{"compound": "CaHg₂Cd₂S₅", "space_group": "Imm2", "method": "HSE", "lowest zone-centre optic mode frequency (negative when imaginary) [cm^-1]": 25.97}
{"compound": "Pb₃Zn₂Se₅", "space_group": "R3m", "system": "in the Pb₃Zn₂S₅ lattice", "method": "r2SCAN+rVV10", "lowest zone-centre optic mode frequency (negative when imaginary) [cm^-1]": 12.37}
{"compound": "CaSiP₂", "space_group": "I4̄2d", "method": "GGA-PBEsol", "remark": "doubtful: the cell is unstable against strain in DFT", "elastic tensor component C11 [GPa]": 150.1, "elastic tensor component C12 [GPa]": 59.15, "elastic tensor component C13 [GPa]": 40.24, "elastic tensor component C33 [GPa]": 50.62, "elastic tensor component C44 [GPa]": 22.31}
{"compound": "AlBAsSb", "space_group": "Pmm2", "method": "PET-OMat-S (machine-learned potential)", "bulk modulus B0 [GPa]": 75}
{"compound": "SrZrPd₂", "space_group": "P4/mmm", "method": "HSE", "remark": "doubtful", "average electron speed at the Fermi level [10⁵ m/s]": 4.629}
{"compound": "BaPtInSn₂", "space_group": "Imm2", "system": "+0.8% (001) biaxial strain", "method": "PET-OMAD-S (machine-learned potential)", "lowest zone-centre optic mode frequency (negative when imaginary) [cm^-1]": 49.10}
{"compound": "ordered Ga₀.₇₅Al₀.₂₅P", "space_group": "I4̄2m", "method": "PET-OMat-S (machine-learned potential)", "average volume per atom [A^3/atom]": 20.9}
{"compound": "Hf₂FePd₉", "space_group": "P3̄m1", "method": "GGA-PBEsol", "remark": "not the ground state", "ΔEf [eV per atom]": -0.62}